{"formula": "Sr2Sb2O4BrCl", "sg": "No. 6", "xc": "MACE-MPA-0 (machine-learned potential)", "enthalpy of formation [eV per atom]": -2.19}
{"formula": "Ta3Mo4", "sg": "No. 166", "xc": "vdW-DF-cx", "remark": "doubtful: it includes the strain energy of another functional's geometry", "enthalpy of formation [eV per atom]": -0.18}
{"formula": "Hg2Zn3Se2S2Te", "sg": "No. 6", "xc": "DFT-PBEsol", "enthalpy of formation [eV per atom]": -0.41}
{"formula": "Mg2IrZn2", "sg": "No. 15", "xc": "DFT-HSE06", "remark": "doubtful: it includes the strain energy of another functional's geometry", "enthalpy of formation [eV per atom]": -0.30}